Crystal  Symmetry  System  Method  Result
S3Se5Sn2Zr2  #156  point defect Sn_S^0 (site 3 of 3), 36-atom cell  LDA  net spin moment of the cell 0.000 μB; largest spin moment on one atom 0.000 μB
IrRuW2  #12  -  PBEsol  density of states within about 0.4 eV of the Fermi level 0.859 states/eV per atom; energy of mixing from WIr and WRu in the Pmma structure -9.245 meV/atom
BiPt9Sn2  #123  point defect Bi_Pt^0 (site 4 of 4), 24-atom cell  HSE06  density of states within about 0.4 eV of the Fermi level 0.397 states/eV per atom
ordered ZrS1.5Se0.5  #12  two-dimensional (2D) nanosheet, 2 layers  LDA  calculated band gap 0.68 eV